Calculated properties

| crystal | space group | method | modulus of rigidity [GPa] | elastic modulus (E) [GPa] | experimental value |
|---|---|---|---|---|---|
| Sc2Au3Sb3 | Imm2 | DFT (r2SCAN) | 33 | 88 | - |
| orthorhombic CuMgVO4(OH) | P212121, #19 | DFT (r2SCAN) | 44 | 115 | - |
| hexagonal Sc2AsTe | P63/mmc, #194 | r²SCAN+rVV10 | 55 | 136 | - |
| tetragonal Nb8V | I4/mmm, #139 | DFT (r2SCAN) | 31 | 88 | - |
| hexagonal Pt2Ag2Be | P63/mmc, #194 | DFT (r2SCAN) | 46 | 126 | - |
| CoO(OH) | Pnma | r²SCAN+rVV10 | 62 | 162 | - |
| NaTi3W2Fe2Co3As6 | P3m1 | DFT (r2SCAN) | 62 | 159 | - |
| hexagonal CsKAs | P63/mmc, #194 | r²SCAN+rVV10 | 8 | 22 | - |
| monoclinic La3BiO3 | C2/c, #15 | DFT (r2SCAN) | 28 | 72 | - |
| rhombohedral PbBiFeHfO6 | R3, #146 | r²SCAN+U | 54 | 140 | - |
| rhombohedral NaC4 | R-3m, #166 | r²SCAN+rVV10 | 53 | 128 | - |
| rhombohedral CsTaW6SbO24(NO2) | R3, #146 | r²SCAN+U | 63 | 160 | - |
| baddeleyite (zirconium(IV) oxide) | - | DFT (r2SCAN) | 92 | 237 | shear modulus = 97 GPa (baddeleyite), Young's modulus = 253 GPa (α) |
| rhombohedral BaSr3In8Ge15 | R3, #146 | DFT (r2SCAN) | 23 | 59 | - |
| rhombohedral NaIrO2 | R-3m, #166 | DFT (r2SCAN) | 73 | 186 | - |
| α-dilanthanum trisulfide | - | r²SCAN+rVV10 | 37 | 95 | - |
| Na2AgPS4 | I-42m | DFT (r2SCAN) | 10 | 27 | - |
| orthorhombic FeGeO3F | Amm2, #38 | r²SCAN+U | 88 | 225 | - |
| SmB3O6 | Pca21 | DFT (r2SCAN) | 112 | 270 | - |
| B4CN2 | Imma | DFT (r2SCAN) | 322 | 728 | - |
| orthorhombic Nb2MoTcB6 | Amm2, #38 | DFT (r2SCAN) | 203 | 499 | - |
| orthorhombic Al2SiO5 | Pnnm, #58 | DFT (r2SCAN) | 98 | 244 | shear modulus = 100.4 GPa (andalusite, single crystal, Voigt average from single-crystal constants, Brillouin scattering); Al2SiO5 (sillimanite, Pnma): Young's modulus = 235.9 GPa |
| trigonal Be2AuAlO4 | P-3m1, #164 | DFT (r2SCAN) | 107 | 274 | - |
| Ca2NiTiO5 | P21/m | r²SCAN+rVV10 | 65 | 172 | - |